DFT results

Task: estimate the r²SCAN+rVV10 result for PdNa2Br5 [Cmcm].
Answer: interband imaginary permittivity ε″ at 3 eV 1.6 and interband imaginary permittivity ε″ at 5 eV 0.29

Q: What does DFT-r2SCAN give for Ta9O25As [I-4]?
A: The ΔEf is -2.9 eV/atom.

Q: What does DFT-r2SCAN give for YB2C2 [P4/mbm]?
A: The energy width ΔE of the hyperbolic window is 0.13 eV and the mean interband ε″ (800–2500 nm) is 7.2.

Q: What does DFT-r2SCAN give for Ir2VTa [P4/mmm]?
A: The wavelength of the reflectance dip is 590 nm and the reflectance R(λ_dip) is 49 %.

Q: What does DFT-r2SCAN give for Fe5Co3 [Im-3m]?
A: The Co local moment is 1.89 μ_B.

Q: What does DFT-r2SCAN give for Sn5Cu2Yb4 [Pmmn]?
A: The unsigned on-site spin magnetic moment (Yb, w/ SOC) is 0.12 μ_B.

Task: estimate the DFT-r2SCAN result for Sc6Ag5Al [Cmmm].
Answer: Sc 3d orbital occupancy per atom 1.8, centroid of the occupied Sc 3d PDOS (EF = 0) -1.75 eV, Ag 4d orbital occupancy per atom 9.7, centroid of the occupied Ag 4d PDOS (EF = 0) -5.36 eV, Al 3p orbital occupancy per atom 2.9 and centroid of the occupied Al 3p PDOS (EF = 0) -2.17 eV

Q: What does DFT-r2SCAN give for Rb3LiTc2O8 [P-3m1]?
A: The separation of the two highest valence bands in the VBM spin channel is 0.06 eV.

Q: What does DFT-r2SCAN give for Co4SrAs12 [Im-3]?
A: The average volume per atom is 17 Å^3/atom.

Task: estimate the r²SCAN+rVV10 result for Zn2Cd2Te3Se [C2].
Answer: valence-band separation Ev1 − Ev2 0.00 eV

Task: estimate the DFT-r2SCAN result for Co12CrV3 [P4/mmm].
Answer: average partial charge on vanadium by Bader partitioning 1.10 e, average partial charge on chromium by Bader partitioning 0.77 e and average partial charge on cobalt by Bader partitioning -0.34 e

Q: What does r²SCAN+U give for CoCaSrF6 [P-31c]?
A: The electric field gradient Vzz at Sr is -0.41 ×10²¹ V/m², the quadrupole asymmetry parameter for strontium is 0.00, the absolute value of the nuclear quadrupole coupling constant of strontium is 3.01 MHz, the highest Sr NQR frequency is 0.502 MHz, the electric field gradient Vzz at Ca is 2.58 ×10²¹ V/m² and the quadrupole asymmetry parameter for calcium is 0.00.

Task: estimate the DFT-r2SCAN result for CaScPd2Ga2 [P-3m1].
Answer: CIELAB lightness 78, CIE 1976 a* coordinate 9, b* 6 and CIE 1976 a,b chroma 11

Q: What does r²SCAN+rVV10 give for ScCaSb [P4/nmm] (remark: metallic, and in good metals electrons carry most of the heat)?
A: The K/μ is 1.49, the longitudinal wave speed cL is 4.89 km/s, the shear wave velocity is 2.91 km/s, the mean sound speed is 3.22 km/s, the Debye temperature is 320 K and the minimum lattice thermal conductivity κ_min is 0.66 W m⁻¹ K⁻¹.

Q: What does DFT-r2SCAN give for RhPd3Pt4 [Immm]?
A: The unscreened free-carrier plasma energy ħω_p is 7.34 eV, the smallest principal value of unscreened ħω_p is 5.99 eV, the lowest-energy plasmon is 23.12 eV, the Q_LSP (−ε′/ε″) at 633 nm is 1.5, the solar absorptivity of the opaque material is 17 % and the VLT (10 nm film) is 20 %.

Task: estimate the r²SCAN+rVV10 result for Ba2Ni3 [P-3m1].
Answer: volume dependence of the magnetic moment, ∂ln m/∂ln V 0.25 and B 28.6 GPa